Calculated properties

- ordered Sn0.25Si0.25Ge0.5 (P-4m2): HISS highest zone-center phonon frequency of the computed cell 399.7 cm^-1, ΔH_mix relative to SiGe (F-43m) and SnGe (F-43m) 51.36 meV per atom
- silver gold sulfide (AgAuS) (P21/m), under biaxial strain of -1% in the (100) plane: r2SCAN+D3(BJ) maximum first-shell Ag–neighbour separation r_max 2.509 angstrom, lattice strain perpendicular to the (100) planes 1.428 %
- niobium tungsten vanadium germanide (NbWV2Ge2) (P4mm): SCAN density of states N(E) averaged over approximately EF ± 0.2 eV 0.656 states/eV per atom
- CdSiAsP (I212121): MACE-MPA-0 (machine-learned potential) mean atomic volume 23 Å³ per atom
- GaAl4N2P3 (I-4m2), under biaxial strain of -2.4% in the (001) plane: GGA-PBEsol (remark: without LO-TO splitting) highest phonon wavenumber at q = 0 (without LO–TO splitting) 597 cm^-1
- beta-carborundum, +2.25% shear deformation between [110] and [001]: HSE06 calculated minimum direct band gap 5.594 eV; vs experimental value: unstrained SiC (3C, F-43m): smallest direct gap = 6.0 eV (298 K)
- TaNb2Se6H3 (Cm): SevenNet-0+D3(BJ) (machine-learned potential) E_form -0.7 eV/atom
- Mg6S2Te3Se (Cm): PET-MAD-S 1.6 (machine-learned potential) E_form -1.3 eV/atom
- Fr2NaTlF6 (Fm-3m): PET-MAD-S 1.6 (machine-learned potential) (remark: without LO-TO splitting) highest phonon wavenumber at q = 0 (without LO–TO splitting) 438 cm^-1
- Mo6As5P (P-62m): GGA-PBEsol E_form -0.4 eV/atom
- Ca3Fe2PbO9 (P-3m1): HSE06 density of states N(E) averaged over approximately EF ± 0.4 eV 0.067 states/eV per atom, spin polarisation in the vicinity of the Fermi level 49.92 %, maximum site-projected spin moment 2.962 Bohr magnetons
- Ti-Rh compound Ti3Rh (Cmcm): HSE06 calculated band gap Eg 0.0 eV